DFT results

| Formula | Symmetry | System | Method | Remark | ΔE_rxn per atom removed (overall reaction) [eV] |
|---|---|---|---|---|---|
| FeCl₂(101̄4) | - | reaction Fe* + 2 Cl* + H2(g) → Fe vacancy + FeHCl(g) + HCl(g) at a top Fe atom (originally bonded to 5 Cl), surface area of 1.50 nm² per cell | r2SCAN+rVV10 | this method missed its lab check on which materials etch; includes a rearrangement of the surface; the vacancy's form may be peculiar to r2SCAN+rVV10 | 4.18 |
| bare α-Al2O3(0001) | - | reaction Al* + 3 HCl(g) + 2 CO(g) → Al vacancy holding 3 H + AlCl3(CO)2(g) at a top Al atom (originally bonded to 3 O), 1.37 nm² cell | ωB97M-V//r2SCAN+rVV10 | not checked against measurements; the last uptake includes an O atom's return to its site | -1.93 |
| 5-coordinate surface site on α-AlF₃(011̄2) | - | reaction Al* + 3 F* + 2 pyridine(g) → Al vacancy + AlF3(py)2(g) (py = pyridine) at a top Al atom (originally bonded to 5 F), surface area of 1.92 nm² per cell | rev-vdW-DF2//r2SCAN+rVV10 | not checked against measurements | 2.16 |
| clean In₂O₃(111) surface of the bixbyite phase | - | reaction In* + 3 HCl(g) + CH3CN(g) → In vacancy holding 3 H + InCl3(CH3CN)(g) at a top In atom (originally bonded to 5 O), surface area of 1.78 nm² per cell | RPBE//r2SCAN+rVV10 | not checked against measurements; the last uptake includes an O atom's return to its site | -2.15 |
| bulk ZnF₂ crystal | P42/mnm | etch reaction ZnF2(s) + NH3(g) → ZnF2(NH3)(g) | HSE06-D3(BJ)//r2SCAN+rVV10 | only r2SCAN+rVV10 has a lab check's verdict | 1.65 |
| bulk CuCl₂ crystal | C2/m | etch reaction CuCl2(s) + TMEDA(g) → CuCl2(TMEDA)(g) (TMEDA = tetramethylethylenediamine) | RPBE//r2SCAN+rVV10 | only r2SCAN+rVV10 has a lab check's verdict | -0.42 |
| bulk NiCl₂ crystal | R-3m | etch reaction NiCl2(s) + 2 NH3(g) → NiCl2(NH3)2(g) | rev-vdW-DF2//r2SCAN+rVV10 | only r2SCAN+rVV10 has a lab check's verdict; another spin state is close in energy | -0.57 |
| HfF₄(100) | - | reaction Hf* + 4 F* + HCOOH(g) → Hf vacancy + HfF3(HCOO)(g) + HF(g) at a top Hf atom (originally bonded to 6 F), surface area of 1.52 nm² per cell | r2SCAN+rVV10 | this method missed its lab check on which materials etch | 3.83 |
| bulk GaF₃ crystal | R-3c | etch reaction GaF3(s) + CH4(g) → GaF2(CH3)(g) + HF(g) | RPBE//r2SCAN+rVV10 | only r2SCAN+rVV10 has a lab check's verdict | 1.63 |
| amorphous HfO₂ (6.7 F nm⁻²) | - | reaction Hf* + 4 F* + 4 Zn(C2H5)2(g) → Hf vacancy + Hf(C2H5)4(g) + 4 ZnF(C2H5)(g) at a top Hf atom (originally bonded to 5 F and 1 O), surface area of 1.19 nm² per cell | ωB97M-V//r2SCAN+rVV10 | r2SCAN+rVV10 missed its lab check on which materials etch; one patch of a glass that a learned potential made; the surface is metastable, as it has a lower form | 9.39 |
| bulk Ir | Fm-3m | etch reaction Ir(s) + HCOOH(g) → Ir(HCOO)(g) + 0.5 H2(g) | rev-vdW-DF2//r2SCAN+rVV10 | only r2SCAN+rVV10 has a lab check's verdict; another spin state is close in energy | 6.84 |
| MgCl₂(101̄4) | - | reaction Mg* + 2 Cl* + 2 Hacac(g) → Mg vacancy + Mg(acac)2(g) + 2 HCl(g) at a top Mg atom (originally bonded to 5 Cl), surface area of 1.56 nm² per cell | ωB97M-V//r2SCAN+rVV10 | r2SCAN+rVV10 missed its lab check on which materials etch | 2.18 |
| bulk ZrF₄ crystal | C2/c | etch reaction ZrF4(s) + 2 HCl(g) → ZrF2Cl2(g) + 2 HF(g) | HSE06-D3(BJ)//r2SCAN+rVV10 | only r2SCAN+rVV10 has a lab check's verdict | 2.58 |
| ScF3(100) at its fivefold site | - | reaction Sc* + 3 F* + Si(CH3)3(OCH3)(g) → Sc vacancy + ScF2(OCH3)(g) + SiF(CH3)3(g) at a top Sc atom (originally bonded to 5 F), 1.62 nm² cell | r2SCAN+rVV10 | this method missed its lab check on which materials etch; the vacancy's form may be peculiar to r2SCAN+rVV10 | 5.36 |
| ZrF₄(100) in the β phase | - | reaction Zr* + 4 F* + Al(CH3)3(g) → Zr vacancy + ZrF3(CH3)(g) + AlF(CH3)2(g) at a top Zr atom (originally bonded to 6 F), surface area of 1.54 nm² per cell | ωB97M-V//r2SCAN+rVV10 | r2SCAN+rVV10 missed its lab check on which materials etch | 3.71 |
| bulk InF3 | R-3c | etch reaction InF3(s) + 2 CH4(g) → InF(CH3)2(g) + 2 HF(g) | rev-vdW-DF2//r2SCAN+rVV10 | only r2SCAN+rVV10 has a lab check's verdict | 4.14 |
| fluorinated ZnO(101̄0) in the wurtzite structure, 11.9×10¹⁴ F/cm² | - | reaction Zn* + 2 F* + DME(g) → Zn vacancy + ZnF2(DME)(g) (DME = 1,2-dimethoxyethane) at a top Zn atom (originally bonded to 4 F and 1 O), surface area of 1.34 nm² per cell | ωB97M-V//r2SCAN+rVV10 | not checked against measurements; the surface is metastable, as it has a lower form | 1.52 |
| non-crystalline AlOF | - | reaction Al* + 3 F* + 3 SiBr4(g) → Al vacancy + AlBr3(g) + 3 SiFBr3(g) at a top Al atom (originally bonded to 4 F and 2 O), with surface reconstruction, 1.39 nm² surface cell | RPBE//r2SCAN+rVV10 | r2SCAN+rVV10 missed its lab check on which materials etch; one site of one small amorphous model | 2.26 |
| F-covered monoclinic HfO₂(1̄11), 18.3 F atoms/nm² | - | reaction Hf* + 4 F* + 4 HCl(g) → Hf vacancy + HfCl4(g) + 4 HF(g) at a top Hf atom (originally bonded to already come out onto the surface, 6.3 Å from its site, and has 6 F), with surface reconstruction, 1.31 nm² surface cell | rev-vdW-DF2//r2SCAN+rVV10 | r2SCAN+rVV10 missed its lab check on which materials etch; the surface has many rebuilt forms, and lower ones may exist; the surface is metastable, as it has a lower form | 3.08 |
| δ-phase ZnCl₂(100) | - | reaction Zn* + 2 Cl* + 2 Hacac(g) → Zn vacancy + Zn(acac)2(g) + 2 HCl(g) at a top Zn atom (originally bonded to 4 Cl), surface area of 1.82 nm² per cell | r2SCAN+rVV10 | this method missed its lab check on which materials etch | 2.80 |
| bare β-Ga2O3(010) | - | reaction Ga* + 3 HCl(g) + NH3(g) → Ga vacancy holding 3 H + GaCl3(NH3)(g) at a top Ga atom (originally bonded to 3 O), 1.37 nm² cell | RPBE//r2SCAN+rVV10 | not checked against measurements; the surface is metastable, as it has a lower form | -4.98 |
| YF₃(010) | - | reaction Y* + 3 F* + CH4(g) → Y vacancy + YF2(CH3)(g) + HF(g) at a top Y atom (originally bonded to 8 F), surface area of 1.66 nm² per cell | ωB97M-V//r2SCAN+rVV10 | r2SCAN+rVV10 missed its lab check on which materials etch | 9.35 |